When an O atom (bonded to 3 Ga at 1.85 to 1.95 Å) (the lower in coupling of 2 such) in amorphous Ga-Zn oxide (Ga:Zn = 5:1) (defect-free, quenched sample 8) is calculated with r²SCAN (remark: such values missed their lab check; a learned potential made the glass), the ¹⁷O quadrupole coupling C_Q (eQV_zz/h) is 5.13 MHz and the asymmetry η_Q of the quadrupole coupling tensor is 0.18.
When an O atom (bonded to 1 Ga and 2 Zn; 2.87 Å from the defect) at an O vacancy holding one H (charge +1; as H on metal; the missing O was bonded to 1 Ga and 2 Zn; nearest metals Ga at 1.8 Å, Zn at 1.9 Å, Zn at 2.1 Å, Zn at 2.9 Å and Ga at 3.3 Å) in amorphous In-Ga-Zn oxide (In:Ga:Zn = 2:1:3) is calculated with HSE06 on r2SCAN geometries (remark: such values missed their lab check; a learned potential made the glass), the ¹⁷O quadrupole coupling C_Q (eQV_zz/h) is 3.95 MHz.